DFT results

According to r2SCAN meta-GGA, Hf2O6Zr [Pmn2_1] has a calculated E_gap of 4.09 eV.

According to HSE06 hybrid DFT, B2CdO4 [P2_1/c] has a calculated E_gap of 5.16 eV.

At the HSE06 hybrid DFT level, double perovskite Cl6Cs2LiLu shows a calculated E_gap of 6.75 eV.

At the HSE06 hybrid DFT level, Ru9Sn4Ti6 [I-4] shows a calculated E_gap of 0.00 eV.

According to r²SCAN+rVV10, MnSe4Ti [P2/m] has a calculated E_gap of 0.00 eV.

According to PBE0, Cs2AlF5 [P4/mmm] has a calculated E_gap of 8.41 eV.

At the HSE06 hybrid DFT level, F4LuRb [P4/mmm] shows a calculated E_gap of 7.84 eV.

At the r2SCAN meta-GGA level, Bi2KLiMg2 [P-3m1] shows a calculated E_gap of 1.17 eV.

At the HSE06+D3 level, SrBrCl [P3m1] shows a calculated E_gap of 5.91 eV.

According to r²SCAN+rVV10, Sc2Te4Zn spinel has a calculated E_gap of 0.00 eV.

According to GW (G0W0 from r²SCAN), LuNa3O5Sn [C2/m] (start: r²SCAN) has a calculated E_gap of 5.30 eV.

According to HSE06 hybrid DFT, In3NaS4 [I422] has a calculated E_gap of 2.01 eV.

At the DD-RSH-CAM level, Li3AlS3 [C2] shows a calculated E_gap of 5.80 eV.

According to HSE06 hybrid DFT, Au3K3P2 [R-3m] has a calculated E_gap of 1.63 eV.

According to r²SCAN+rVV10, Li2MnO2 [P-3m1] has a calculated E_gap of 2.92 eV.

According to r2SCAN meta-GGA, Li4Mn2P2S [P4/nmm] has a calculated E_gap of 0.77 eV.